{"compound": "IrAl", "space_group": "Pm-3m, cubic", "system": "vacancy-mediated chromium diffusion, on Al's site, paired with a vacancy of Al", "method": "RPBE on r2SCAN geometries", "remark": "not checked against measurements", "vacancy–solute binding energy, positive for attraction [eV]": -0.08}
{"compound": "ZrB2", "space_group": "P6/mmm, hexagonal", "system": "vacancy-mediated scandium diffusion, on Zr's site, paired with a vacancy of Zr", "method": "optB86b-vdW on r2SCAN geometries", "remark": "not checked against measurements; may not be converged with the cell's size", "vacancy–solute binding energy, positive for attraction [eV]": -0.18}
{"compound": "Ti3SiC2", "space_group": "P63/mmc, hexagonal", "system": "vacancy-mediated gallium diffusion, on Si's site, paired with a vacancy of Si", "method": "PBEsol on r2SCAN geometries", "remark": "not checked against measurements", "vacancy–solute binding energy, positive for attraction [eV]": -0.01}
{"compound": "IrSi", "space_group": "Pnma, orthorhombic", "system": "vacancy-mediated nickel diffusion, on Si's site, paired with a vacancy of Si, axes b < a < c", "method": "PBEsol on r2SCAN geometries", "remark": "not checked against measurements", "vacancy–solute binding energy, positive for attraction [eV]": 0.16}
{"compound": "VN", "space_group": "P-6m2", "system": "Cr migration by the vacancy mechanism, on V's site, paired with a vacancy of V", "method": "DFT-r2SCAN", "remark": "not checked against measurements", "vacancy–solute binding energy, positive for attraction [eV]": 0.03}
{"compound": "Ru2Al3", "space_group": "I4/mmm", "system": "In migration by the vacancy mechanism, on Ru's site, paired with a vacancy of Ru", "method": "DFT-r2SCAN", "remark": "not checked against measurements", "vacancy–solute binding energy, positive for attraction [eV]": 0.36}